Simulation summary

crystal; space group; system; functional; near-Fermi-level density of states (DOS, window half-width ≈ 0.4 eV) [states/eV per atom]; spin polarisation near the Fermi level [%]; cell spin magnetic moment [μB]; largest local magnetic moment (spin contribution) [μB]
BaCu3O4; Cmmm; Ba-site Na (NaBa), 1 out of 4; GGA-PBEsol; 0.334; 6.70; 1.538; 0.231